hexagonal Ta2PtAl3 (P6_3/mmc) by r²SCAN → shortest Al–Al distance 2.51 Å, Pt–Al nearest-neighbor distance 2.52 Å, shortest Ta–Ta distance 2.85 Å
tetragonal Sr2ScRh4Sb3 (P-4m2) by r²SCAN → Rh–Sb nearest-neighbor distance 2.62 Å, Sc–Rh nearest-neighbor distance 2.68 Å, Sr–Sb nearest-neighbor distance 3.36 Å
orthorhombic PuIBrCl (Imm2) by r²SCAN+rVV10 → Pu–Cl nearest-neighbor distance 2.73 Å, Pu–Br nearest-neighbor distance 2.87 Å, Pu–I nearest-neighbor distance 3.10 Å
monoclinic CrPd6Cu2 (C2/m) by r²SCAN → Cr–Pd nearest-neighbor distance 2.59 Å, Pd–Cu nearest-neighbor distance 2.65 Å
monoclinic KYP2O6 (C2/c) by r²SCAN → P–O nearest-neighbor distance 1.52 Å, Y–O nearest-neighbor distance 2.22 Å, K–O nearest-neighbor distance 2.58 Å
tetragonal V3Mn2Fe (P4/mmm) by r²SCAN → V–Fe nearest-neighbor distance 2.57 Å, V–Mn nearest-neighbor distance 2.58 Å
trigonal KZnRuCl6 (P312) by r²SCAN+rVV10 → Ru–Cl nearest-neighbor distance 2.37 Å, Zn–Cl nearest-neighbor distance 2.45 Å, K–Cl nearest-neighbor distance 3.07 Å
cubic TiIr2Zn (Fm-3m) by r²SCAN → Ir–Zn nearest-neighbor distance 2.63 Å, Ti–Ir nearest-neighbor distance 2.63 Å
hexagonal Rb3K3Te4S2 (P-62m) by r²SCAN+rVV10 → shortest S–S distance 2.15 Å, shortest Te–Te distance 2.78 Å, Rb–S nearest-neighbor distance 3.26 Å, K–S nearest-neighbor distance 3.46 Å
monoclinic Y8Co5 (P2_1/c) by r²SCAN → shortest Co–Co distance 2.25 Å, Y–Co nearest-neighbor distance 2.71 Å
tetragonal VRh8 (I4/mmm) by r²SCAN → shortest Rh–Rh distance 2.60 Å, V–Rh nearest-neighbor distance 2.64 Å
tetragonal Mg2Ir5CuB2 (P4/mbm) by r²SCAN → Ir–B nearest-neighbor distance 2.14 Å, Ir–Cu nearest-neighbor distance 2.56 Å, Mg–B nearest-neighbor distance 2.59 Å